DFT results

Calculations on the reaction AlI* → Al* + I* on Al-terminated D023-ZrAl3(110) with rev-vdW-DF2 (remark: this method missed its lab check) yield a barrier height from the adsorbed reactant to the transition state of 0.19 eV and an apparent activation energy relative to the gas-phase reactant of -1.84 eV.
Calculations on a Zn atom (with a share of the trapped electrons; neighbours O at 1.96, 2.01 and 2.15 Å; nearest metal Ga at 2.70 Å; 2.2 Å from the defect) at interstitial H (charge -1; as a hydroxyl; nearest metals Zn at 2.2 Å, Zn at 2.4 Å, Zn at 2.5 Å, In at 3.0 Å and In at 3.1 Å) in amorphous indium gallium zinc oxide with an atomic ratio of In:Ga:Zn = 3:2:1 with DFT-r2SCAN (remark: not checked against measurements; a learned potential made the glass; the structure isn't a minimum in HSE06; it may ionize in a larger cell; metals trap two of the electrons, and in HSE06 such forms are almost never as stable as charge +1; without the cell's charged background, about 0.2 eV higher per unit of positive charge; with the core hole its sign may differ) yield an initial-state chemical shift of the Zn 1s binding energy from its mean in the defect-free film of 0.76 eV and an initial-state Zn 1s core-level binding energy shift relative to the same atom in the defect-free structure of 0.95 eV.
Calculations on an ordered monolayer of the amine C12H27N (R-NH2 → RNH2*, R = dodecyl) on pristine Pd(111) (surface density 5.09 molecules per nm², 1 in each cell) with rev-vdW-DF2 (remark: this kind of calculation missed its lab check; r2SCAN+rVV10's magnetism here may be an artefact; such tilts were far too large) yield a cant angle of the chains from the surface normal of 32 deg.
With r²SCAN+rVV10, we obtain for monoclinic (P21/c) HfO2 with Ce on 6.25% of the cation sites (clamped to the polar phase's (001) plane at +3% biaxial strain, in its own lowest orientation, one quasi-random Hf30Ce2O64 cell) (remark: not checked against measurements) an energy referenced to the polar Pca21 film of -95.1 meV per formula unit.
Calculations on a threefold-coordinated Ga atom with one dangling bond and three N neighbours, near the interface between SiO2 and the polar faces of GaN (0.7 Å into the GaN from interface 1, the Ga face, (0001), of GaN against SiO2, total charge 0, reaction: among the atoms of Ga-H + HF, a step that breaks Ga-O and F-H and forms Ga-F and H-H) with DFT-HSE06 (remark: one path at one site in one model; a more direct path may be much lower; the H2 is bound to the site; an end point may not be fully relaxed; the top is that of the reactants' approach, before the bond breaks; more than one step, with one saddle converged; the path dips below its end; not checked against measurements) yield an Ea,rev of 0.88 eV.
With ωB97M-V without VV10//ωB97X-D3(BJ), we obtain for gaseous SbCl3(PMe3) (name: trichloro(trimethylphosphine)antimony) (remark: not checked against measurements) an isotropic static electronic polarizability of 23.0 Å³.
Calculations on a substitutional B impurity at the Zr site in zirconium orthosilicate (I41/amd, tetragonal) with DD-RSH-CAM (remark: a charge may not be stable; this method missed its lab check on levels) yield a spectral width of the emission at T = 300 K (e⁻ capture, initial q = 0) of 0.91 eV.
Calculations on N on P's site next to Si on In's site in zinc-blende InP (F-43m) (charge +1, C3v symmetry, atom: the defect's N, with 1 Si and 3 In as neighbours) with DFT-r2SCAN yield an on-site force constant along the stiffest axis (all other atoms fixed) of 15.6 eV/Å², an on-site force constant along the intermediate principal axis (all other atoms fixed) of 6.22 eV/Å² and a smallest eigenvalue of the on-site force-constant matrix with all other atoms held fixed of 6.20 eV/Å².